Q: What does r2SCAN meta-GGA give for Al2AgCo [Fm-3m]?
A: The E_f is -0.12 eV per atom.

Task: estimate the r2SCAN meta-GGA result for the neutral Va(N) defect (site 4 of 4) in AlGa2N2As [Pm] (cell size N_atoms = 24).
Answer: density of states within about 0.4 eV of the Fermi energy 0.125 states/eV per atom

Task: estimate the r2SCAN meta-GGA result for Sc5ZrN6 [C2/m].
Answer: Θ_D (elastic) 870.8 K

Q: What does HSE06 hybrid DFT give for Cl substituting for S (next to 2 Cd and 2 Zn) in Cd3Zn3S2Se4 [Pm] (1 in 4) (remark: doubtful: it includes the strain energy of another functional's geometry)?
A: The substitution energy E_sub is 1.24 eV.

Q: What does DFT (PBEsol) give for GaAl3In3P2As5 [Cm]?
A: The V/N is 24.2 Å^3/atom.

Q: What does r2SCAN meta-GGA give for C substituting for N (site 3 of 4) in Zr3Ti5N8 [R-3m] (12.5% C)?
A: The a-axis length is 3.105 angstrom, the c-axis length is 60.65 angstrom, the mean dopant–neighbour distance over the 6 closest atoms is 2.153 angstrom and the relative change in volume per atom is 0.945 %.

Task: estimate the PET-OMat-S (machine-learned potential) result for a (100) slab of AuNi2Hf2 [P4/mbm] (3.5 Å thin film).
Answer: surface energy 1.88 J m⁻²

Task: estimate the r2SCAN meta-GGA result for CaPd2Au4 [I4/mmm].
Answer: a-axis length 6.933 angstrom, c-axis length 5.396 angstrom, ρ 13.33 g cm⁻³, mean nearest-neighbour (NN) spacing 2.781 angstrom and separation of the closest pair of atoms 2.698 angstrom